Calculated properties

Compound	Symmetry	Functional	Result
orthorhombic Hf3NPd2	Cmmm	DFT-r2SCAN	real part of the dielectric function at 633 nm 0.42; dielectric loss factor ε″ at 633 nm wavelength 24
hexagonal CoFe3Mo2	P6_3/mmc	DFT-r2SCAN	mean atomic volume 12.8 A^3/atom